First-principles data

Formula & Space group & System & Theory & Remark & Result \\
\hline
ordered PtSe$_{1.5}$Te$_{0.5}$ & #10 & neutral Se vacancy (site 3 of 3), 24-atom cell & DFT (r2SCAN) & - & electronic DOS in a window of about ±0.4 eV centered on the Fermi energy 0.304 states/eV per atom \\
In2Al2AsSb3 & Cm & neutral As-on-Al antisite (site 2 of 4), 48-atom cell & SCAN+rVV10 & doubtful & net spin magnetisation per cell 0.206 μ_B; max. atomic spin moment m$_{s}$ 0.012 μ_B \\